## α-cristobalite SiO2(101) with 4.9 single silanols per nm², etch step (*O)3SiBr + HF(g) → (*O)3SiF + HBr(g) (HF replacing Br), 1.63 nm² cell
HSE06-D3(BJ)//r2SCAN+rVV10 results
remark: not checked against measurements
energy change on adsorption of the intact reactant (negative if bound): -0.52 eV
ΔE (separated reactants → separated products): -0.43 eV
ΔE (separated reactants → adsorbed products): -0.76 eV
desorption energy of the gas-phase product: 0.33 eV

## Ge(001)-(2×1) with all other surface sites capped by H, reaction SiCl4(g) → SiCl3* + Cl* (dissociative adsorption) at the two atoms of one dimer (bare Ge and bare Ge), 2.56 nm² cell
r2SCAN+rVV10 results
remark: not checked against measurements
energy of adsorption before reaction, with negative values for bound states: -0.43 eV
reaction energy ΔE, separated reactants → product: -1.79 eV

## Cl-terminated Si(100)-(2×1), one Cl per dimer atom, etch step (*Si)2(*SiCl)Si• + BCl3(g) → (*Si)2(*SiCl)SiCl + BCl2(g) (the dangling bond taking Cl from BCl3), 1.18 nm² cell
HSE06-D3(BJ)//r2SCAN+rVV10 with a ωB97M-V cluster correction results
remark: not checked against measurements
energy of adsorption before the reaction step (negative if bound): -0.35 eV
ΔE_rxn (separated reactants → separated products): 0.94 eV
ΔE_rxn (separated reactants → adsorbed products, before desorption): 0.70 eV
E_des of the gaseous product: 0.23 eV

## non-crystalline Al2O3 with 7.2 F atoms per square nanometre, ligand transfer F* + SiCl4 → Cl* + SiFCl3, which hands Cl to a top Al atom (originally bonded to 2 O and 2 F), 1.11 nm² cell
rev-vdW-DF2//r2SCAN+rVV10 results
remark: not checked against measurements; one patch of a glass that a learned potential made; the surface is metastable, as it has a lower form
energy of adsorption before the reaction step (negative if bound): -0.45 eV
ΔE_rxn (separated reactants → separated products): -0.24 eV
ΔE_rxn (separated reactants → adsorbed products, before desorption): -0.51 eV
E_des of the gaseous product: 0.27 eV

## Si(001)-(2×1) with all other surface sites capped by H, reaction SiH3Cl(g) → SiH3* + Cl* (dissociative adsorption) at the two atoms of one dimer (bare Ge and bare Ge), 2.36 nm² cell
ωB97M-V//r2SCAN+rVV10 results
remark: not checked against measurements
energy of adsorption before reaction, with negative values for bound states: -0.53 eV
reaction energy ΔE, separated reactants → product: -1.80 eV